Calculated properties

According to B3LYP-D4/C-PCM, the first transition state in the aqueous cleavage of the Si-B bond of SiH2(OH)-BH3⁻ (a cluster model of boron-doped silicon) by water (helped by H3PO4) (3 further explicit waters, etchant at 1 mol/L, direct path with no adduct; at this point: H transfer) has a r(Si–B_leaving) of 2.003 Å and a magnitude of the imaginary vibrational frequency of 501 cm-1.